| formula | symmetry | system | method | remark | result |
|---|---|---|---|---|---|
| lanthanum-doped wurtzite ZnO (4.17% of the cation sites) with 2.08% compensating cation vacancies | - | zero external stress, random alloy modelled by one Zn45La2O48 SQS | r2SCAN+rVV10 | - | calculated density 5.811 g cm⁻³; effective polar phonon frequency (⊥ c) 329 cm-1; effective polar phonon frequency along c 345 cm-1 |
| solid Y(C5Me5)2(allyl) | - | molecular crystal, space group P21/c, 4 formula units per primitive cell | rev-vdW-DF2 | - | crystal density 1.284 g cm⁻³; length of the crystallographic unique axis 17.413 angstrom |
| titanium nitride | Fm-3m | randomly distributed N vacancies, concentration 6% on the nitrogen sublattice, 2.9 per 100 sites overall | PBEsol | - | theoretical density 5.44 g cm⁻³; volume change relative to the perfect crystal with the same number of lattice sites (uncertainty at least 0.5 percentage points) -0.1 % |
| Al/F co-substituted polar orthorhombic ZrO2, Al at 6.25% of the cation sublattice and F at 3.12% of the anion sublattice | - | zero external stress, random alloy modelled by one Zr30Al2O62F2 SQS | r2SCAN+rVV10 | - | calculated density 5.876 g cm⁻³; effective frequency of the polar phonons 298 cm-1 |
| tetragonal (P42/nmc) phase of ZrO2 doped with Ca on 9.38% of cation sites, with 4.69% of the O sites vacant for charge compensation | - | zero external stress, random alloy modelled by one Zr29Ca3O61 SQS | r2SCAN+rVV10 | - | calculated density 5.761 g cm⁻³; effective frequency of the polar phonons 243 cm-1 |
| polar orthorhombic (Pca21) ZrO2 with Y on 6.25% of the cation sites and compensating vacancies on 1.56% of the O sites | - | (111) film at +2% biaxial strain, one quasi-random Zr30Y2O63 cell | r2SCAN+rVV10 | - | calculated density 5.818 g cm⁻³; effective frequency of the polar phonons 271 cm-1 |
| polar orthorhombic (Pca21) HfO2 with Ba on 3.12% of the cation sites and compensating vacancies on 1.56% of the O sites | - | (001) film at +1% biaxial strain, one quasi-random Hf31BaO63 cell | r2SCAN+rVV10 | - | calculated density 10.224 g cm⁻³; effective frequency of the polar phonons 292 cm-1 |
| a-PtSi | - | rapidly cooled from the liquid state | PBEsol | a learned potential made the glass | mass per unit volume 11.7 g cm⁻³; volume change from the Pnma crystal with as many atoms (uncertain by 0.5 points or more) 6.1 % |
| cobalt disilicide | Fm-3m | C atoms dispersed at random in the lattice interstices, c = 2.9/100 per lattice site, initialized at the position found in a DFT site search | PBEsol | the interstitials may not be on their most stable site | theoretical density 5.02 g cm⁻³; volume change relative to the perfect crystal with the same number of lattice sites (uncertainty at least 0.5 percentage points) 2.4 % |
| monoclinic (P21/c) HfO2 with Sc on 3.12% of the cation sites and F on 1.56% of the anion sites | - | stress-free, one quasi-random Hf31ScO63F cell | r2SCAN+rVV10 | - | calculated density 10.003 g cm⁻³; effective frequency of the polar phonons 347 cm-1 |
| monoclinic P21/c ZrO2 with 6.25% cation-site Bi doping and 1.56% of O sites vacant for charge compensation | - | zero external stress, random alloy modelled by one Zr30Bi2O63 SQS | r2SCAN+rVV10 | - | calculated density 6.100 g cm⁻³; effective frequency of the polar phonons 336 cm-1 |
| (La, P)-codoped t-Hf0.5Zr0.5O2 (P42/nmc) with dopants on 6.25% and 6.25% of cation sites, respectively | - | zero external stress, random alloy modelled by one Hf14Zr14La2P2O64 SQS | r2SCAN+rVV10 | the tetragonal cell is distorted, and is tetragonal only on average | calculated density 7.827 g cm⁻³ |
| Hf0.5Zr0.5O2 (polar orthorhombic Pca2₁) doped with Al on 6.25% of the cation sublattice and charge-balanced by vacancies on 1.56% of O sites | - | (001) film, -3% epitaxial strain, one Hf15Zr15Al2O63 SQS supercell | r2SCAN+rVV10 | - | calculated density 8.322 g cm⁻³; effective frequency of the polar phonons 316 cm-1 |
| Y,Ga-codoped m-Hf0.5Zr0.5O2 (P21/c), 3.12% Y and 3.12% Ga per cation site, compensating V_O on 1.56% of O sites | - | zero external stress, random alloy modelled by one Hf15Zr15YGaO63 SQS | r2SCAN+rVV10 | - | calculated density 7.790 g cm⁻³; effective frequency of the polar phonons 341 cm-1 |
| solid Zr(C12H22N2Si2)2 | - | molecular crystal, space group C2/c, 2 formula units per primitive cell | rev-vdW-DF2 | - | crystal density 1.266 g cm⁻³; length of the crystallographic unique axis 14.067 angstrom |
| wurtzite GaN alloyed with Zn and Ti at 25% and 25% of the cation sites, respectively | - | zero external stress, random alloy modelled by one Ga24Zn12Ti12N48 SQS | r2SCAN+rVV10 | - | calculated density 5.494 g cm⁻³; effective polar phonon frequency (⊥ c) 532 cm-1; effective polar phonon frequency along c 492 cm-1 |
| amorphous MoN | - | nonmagnetic calculation | r2SCAN | not checked against measurements; a learned potential made the glass | ρm 7.95 g cm⁻³; density of states at the Fermi level 0.39 states/(eV atom) |
| (Ca, Nb)-codoped t-ZrO2 (P42/nmc) with dopants on 3.12% and 6.25% of cation sites, respectively | - | zero external stress, random alloy modelled by one Zr29Nb2CaO64 SQS | r2SCAN+rVV10 | - | calculated density 6.019 g cm⁻³; effective frequency of the polar phonons 223 cm-1 |
| wurtzite AlN alloyed with Mg and Ta at 25% and 12.5% of the cation sites, respectively | - | (0001) film, 0% epitaxial strain, one Al30Mg12Ta6N48 SQS supercell | r2SCAN+rVV10 | - | calculated density 4.369 g cm⁻³; effective polar phonon frequency (⊥ c) 611 cm-1; effective polar phonon frequency along c 537 cm-1 |
| t-ZrO2 (space group P42/nmc) with 6.25% Ge placed in adjacent cation planes in turn, the planes perpendicular to b of the polar phase | - | supercell of Zr30Ge2O64, σij = 0 for all components | r2SCAN+rVV10 | - | calculated density 6.088 g cm⁻³; effective frequency of the polar phonons 246 cm-1 |
| tantalum carbide | Fm-3m | random substitution of carbon by sulfur, concentration 6% on the carbon sublattice, 2.9 per 100 sites overall | PBEsol | - | theoretical density 14.3 g cm⁻³; volume change relative to the perfect crystal with the same number of lattice sites (uncertainty at least 0.5 percentage points) 2.6 % |
| tetragonal (P42/nmc) ZrO2 with Ga on 12.5% of the cation sites and compensating vacancies on 3.12% of the O sites | - | clamped to the polar phase's (001) plane at 0% biaxial strain, in its own lowest orientation, one quasi-random Zr28Ga4O62 cell | r2SCAN+rVV10 | the tetragonal cell is distorted, and is tetragonal only on average | calculated density 5.895 g cm⁻³; effective frequency of the polar phonons 259 cm-1 |
| tetragonal (P42/nmc) phase of HfO2 doped with Gd on 6.25% of cation sites, with 1.56% of the O sites vacant for charge compensation | - | on a (001) polar-phase template at +3% epitaxial strain, in its own energetically favored orientation, one Hf30Gd2O63 quasirandom configuration | r2SCAN+rVV10 | the tetragonal cell is distorted, and is tetragonal only on average | calculated density 9.801 g cm⁻³; effective frequency of the polar phonons 255 cm-1 |
| wurtzite AlN alloyed with Ca and Hf at 16.7% and 16.7% of the cation sites, respectively | - | (0001) film, +1% epitaxial strain, one Al32Ca8Hf8N48 SQS supercell | r2SCAN+rVV10 | - | calculated density 4.650 g cm⁻³; effective polar phonon frequency (⊥ c) 555 cm-1; effective polar phonon frequency along c 463 cm-1 |
| solid Sc(hfac)3 | - | molecular crystal, space group P-3, 6 formula units per primitive cell, hypothetical packing copied from the Mo analogue | rev-vdW-DF2 | - | crystal density 2.000 g cm⁻³; lattice constant a 18.509 Å; lattice constant c 11.185 Å; lowest Γ-point optical phonon wavenumber 9 cm-1 |
| tungsten | Im-3m | H atoms dispersed at random in the lattice interstices, concentration of 3.0 per 100 host sites | PBEsol | - | theoretical density 19.6 g cm⁻³; volume change relative to the perfect crystal with the same number of lattice sites (uncertainty at least 0.5 percentage points) 0.5 % |
| solid Zr(acac)3(OiPr) | - | molecular crystal, space group Pna21, 4 formula units per primitive cell | rev-vdW-DF2 | - | crystal density 1.479 g cm⁻³; smallest lattice constant 8.161 angstrom; second-largest lattice constant 8.352 angstrom; longest cell axis length 29.491 angstrom |
| monoclinic (P21/c) HfO2 with Mg on 6.25% of the cation sites and compensating vacancies on 3.12% of the O sites | - | clamped to the polar phase's (111) plane at 0% biaxial strain, in its own lowest orientation, one quasi-random Hf30Mg2O62 cell | r2SCAN+rVV10 | the monoclinic phase is strongly distorted | calculated density 9.611 g cm⁻³; effective frequency of the polar phonons 268 cm-1 |
| Pca2₁ Hf0.5Zr0.5O2 with 6.25% Ti on the cation sites | - | zero external stress, random alloy modelled by one Hf15Zr15Ti2O64 SQS | r2SCAN+rVV10 | - | calculated density 8.070 g cm⁻³; effective frequency of the polar phonons 298 cm-1 |
| solid Y(C5HMe4)3 (C5HMe4 has SMILES Cc1c(C)c(C)[cH-]c1C) | - | molecular crystal in the R-3 structure, primitive cell of 2 formula units | rev-vdW-DF2 | - | crystal density 1.336 g cm⁻³; lattice constant a 15.373 Å; lattice constant c 16.489 Å; lowest Γ-point optical phonon wavenumber 34 cm-1 |
| crystalline Ga2Cl4H2 | - | molecular crystal in the C2/c structure, primitive cell of 2 formula units | rev-vdW-DF2 | - | crystal density 2.626 g cm⁻³; length of the crystallographic unique axis 11.895 angstrom; lowest Γ-point optical phonon wavenumber 17 cm-1 |
| wurtzite Al0.75Sc0.25N with 18.8% Ca on the cation sublattice compensated by V_N on 6.25% of N sites | - | zero external stress, random alloy modelled by one Al27Sc12Ca9N45 SQS | r2SCAN+rVV10 | - | calculated density 3.243 g cm⁻³; effective polar phonon frequency (⊥ c) 499 cm-1; effective polar phonon frequency along c 377 cm-1 |